First-principles data

Task: estimate the r2SCAN+U result for Fe3Cr2Sb(PO4)6 (space group P1).
Answer: elastic stiffness C44 56.7 GPa, elastic stiffness C55 54.1 GPa, elastic stiffness C66 53.4 GPa, elastic stiffness C14 -5.0 GPa, elastic stiffness C15 -8.3 GPa and elastic stiffness C16 -2.5 GPa

Q: What does r2SCAN give for hexagonal RhMg2Si (space group #194)?
A: The atomic volume is 17 Å3/atom.

Task: estimate the r2SCAN result for orthorhombic CuPtLa2Ge4 (space group #38).
Answer: shortest Cu–Ge distance 2.39 Å, shortest Pt–Ge distance 2.47 Å and shortest La–Ge distance 3.21 Å

Q: What does r2SCAN give for monoclinic Ag5Ru2La4 (space group #10)?
A: The ε2 at 0.5 eV excluding the intraband (Drude) term is 65, the ε2 at 0.75 eV excluding the intraband (Drude) term is 43, the ε2 at 1 eV excluding the intraband (Drude) term is 35, the ε2 at 1.25 eV excluding the intraband (Drude) term is 29, the ε2 at 1.5 eV excluding the intraband (Drude) term is 28 and the ε2 at 2 eV excluding the intraband (Drude) term is 19.